Q: What does Slack's formula on r²SCAN's elastic constants give for Tl2HfO3 in P21/m?
A: The lattice thermal conductivity at 300 K by Slack's formula is 0.7 W/(m K).